Calculated properties

- Mg6Si2N(111) in Fm-3m, cubic, 14.6 Å thick layer: HSE06 density of states within about 0.2 eV of the Fermi level 0.188 states/eV per atom